* Zn2MoO7Te [P21], N-on-O substitution, position 2a, x/a = 0.5, y/b = 0.11, z/c = 0.73: r2SCAN with HSE06 band edges number of unpaired electrons in the +3 charge state 0.00, number of unpaired electrons in the +2 charge state 1, number of unpaired electrons in the +1 charge state 0.00, number of unpaired electrons in the 0 charge state 1, number of unpaired electrons in the -1 charge state 0.00
* ilmenite-type zinc metagermanate, Al-on-Ge substitution: r2SCAN with HSE06 band edges (remark: further charges may be stable) number of unpaired electrons in the 0 charge state 1, number of unpaired electrons in the -1 charge state 0.00
* CsAs2Se3 [Pnma], Cl on Se's site, site 4c at 0.09 0.25 0.59: r2SCAN+rVV10 with HSE06 band edges number of unpaired electrons in the +1 charge state 0.00, number of unpaired electrons in the 0 charge state 1, number of unpaired electrons in the -1 charge state 0.00
* ScKO2 [R-3m], N-on-O substitution: r2SCAN with HSE06 band edges number of unpaired electrons in the +3 charge state 2, number of unpaired electrons in the +2 charge state 1, number of unpaired electrons in the +1 charge state 2, number of unpaired electrons in the 0 charge state 1, number of unpaired electrons in the -1 charge state 0.00
* PdGeSeS2 [C2/m], antisite Pd on the Ge sublattice: r2SCAN+rVV10 with HSE06 band edges number of unpaired electrons in the +1 charge state 1, number of unpaired electrons in the 0 charge state 0.00, number of unpaired electrons in the -1 charge state 1, number of unpaired electrons in the -2 charge state 0.00
* SrBa2As4 [Fdd2], Te-on-As substitution, site 16b, x/a = 0.09, y/b = 0.33, z/c = 1.0: r2SCAN+rVV10 with HSE06 band edges number of unpaired electrons in the +1 charge state 0.00, number of unpaired electrons in the 0 charge state 1, number of unpaired electrons in the -1 charge state 0.00
* anorpiment (arsenic trisulfide) [P-1], As vacancy, crystallographic site 2i, (x, y, z) = (0.06, 0.14, 0.33): r2SCAN+rVV10 with HSE06 band edges number of unpaired electrons in the +1 charge state 0.00, number of unpaired electrons in the 0 charge state 1, number of unpaired electrons in the -1 charge state 0.00, number of unpaired electrons in the -3 charge state 0.00
* spurrite (Ca5Si2O11C), Al-on-Si substitution, Wyck. 4e, frac. coords [0.44, 0.22, 0.37]: r2SCAN with HSE06 band edges (remark: further charges may be stable) number of unpaired electrons in the 0 charge state 1, number of unpaired electrons in the -1 charge state 0.00
* ordered CuAlTe1.5S0.5 [C2], antisite Cu on the Al sublattice: r2SCAN+rVV10 with HSE06 band edges (remark: further charges may be stable) number of unpaired electrons in the 0 charge state 2, number of unpaired electrons in the -1 charge state 1, number of unpaired electrons in the -2 charge state 0.00
* Na3SbO3 [I-43m], Na vacancy: r2SCAN with HSE06 band edges (remark: further charges may be stable) number of unpaired electrons in the 0 charge state 1, number of unpaired electrons in the -1 charge state 0.00
* Na2LuMoO8P [Ibca], Mg-on-Na substitution: r2SCAN with HSE06 band edges (remark: further charges may be stable) number of unpaired electrons in the +1 charge state 0.00, number of unpaired electrons in the 0 charge state 1
* Ga2GeO5 [Cmcm], Mg on Ga's site: r2SCAN with HSE06 band edges (remark: further charges may be stable) number of unpaired electrons in the 0 charge state 1, number of unpaired electrons in the -1 charge state 0.00